First-principles data

r2SCAN meta-GGA predicts that SiC in P63mc (4H polytype, in biaxial tension in (0001), equal strains in the plane, free along its normal) has an in-plane normal stress in the [2-1-10] direction at the highest stress (tensile positive, compressive negative) of 48.7 GPa, a tension-positive in-plane direct stress at right angles to [2-1-10] at the highest stress reached of 48.7 GPa, a minimum Si–C distance at maximum stress among atoms that are neighbors in the unstrained crystal of 1.87 angstrom and a maximum Si–C bond length at peak stress (bonds as defined in the unstrained crystal) of 2.21 angstrom.

r2SCAN meta-GGA predicts that GaAs in F-43m (in uniaxial strain normal to (110), lateral lattice held) has an in-plane normal stress in the [001] direction at the highest stress (tensile positive, compressive negative) of 5.43 GPa, a tension-positive in-plane direct stress at right angles to [001] at the highest stress reached of 2.06 GPa, a minimum Ga–As distance at maximum stress among atoms that are neighbors in the unstrained crystal of 2.48 angstrom and a maximum Ga–As bond length at peak stress (bonds as defined in the unstrained crystal) of 2.84 angstrom.

r2SCAN meta-GGA gives Mo in Im-3m (in biaxial tension in (111), equal strains in the plane, free along its normal) (remark: past the first instability in r2SCAN) an in-plane normal stress in the [1-10] direction at the highest stress (tensile positive, compressive negative) of 39.5 GPa, a tension-positive in-plane direct stress at right angles to [1-10] at the highest stress reached of 39.5 GPa, a smallest molybdenum–molybdenum separation at maximum stress between atoms that were neighbours at zero strain of 2.45 angstrom and a max. Mo-Mo interatomic distance at max. stress (zero-strain neighbor list) of 3.45 angstrom.

r2SCAN meta-GGA gives NiAl in Pm-3m (in biaxial tension in (100), equal strains in the plane, free along its normal) (remark: past the first instability in r2SCAN) an in-plane normal stress in the [010] direction at the highest stress (tensile positive, compressive negative) of 30.8 GPa, a tension-positive in-plane direct stress at right angles to [010] at the highest stress reached of 30.8 GPa, a smallest nickel–nickel separation at maximum stress between atoms that were neighbours at zero strain of 2.54 angstrom, a max. Ni-Ni interatomic distance at max. stress (zero-strain neighbor list) of 3.55 angstrom, a smallest aluminum–aluminum separation at maximum stress between atoms that were neighbours at zero strain of 2.54 angstrom and a max. Al-Al interatomic distance at max. stress (zero-strain neighbor list) of 3.55 angstrom.

r2SCAN meta-GGA predicts that Ta in Im-3m (in uniaxial strain normal to (110), lateral lattice held) (remark: past the first instability in r2SCAN) has an in-plane normal stress in the [001] direction at the highest stress (tensile positive, compressive negative) of 23.5 GPa, a tension-positive in-plane direct stress at right angles to [001] at the highest stress reached of 20.9 GPa, a smallest tantalum–tantalum separation at maximum stress between atoms that were neighbours at zero strain of 2.86 angstrom and a max. Ta-Ta interatomic distance at max. stress (zero-strain neighbor list) of 3.89 angstrom.

r2SCAN meta-GGA gives LiNbO3 in R3c (LiNbO3-type structure, in uniaxial strain normal to (10-10), lateral lattice held) an in-plane normal stress in the [-12-10] direction at the highest stress (tensile positive, compressive negative) of 3.05 GPa and a tension-positive in-plane direct stress at right angles to [-12-10] at the highest stress reached of 2.95 GPa.